Computed values

When W(110)/m-HfO2(010)/W(110) stack with an interstitial N (distance to the outermost electrode plane 1.3 Å, interface 1, sheet density 9.4×10¹³ cm⁻²) is calculated with DFT-HSE06 (remark: one site in one model), the number of Bader electrons that the electrode gains from the defect is -1.30 and the Bader charge of the N atom is -1.61 e.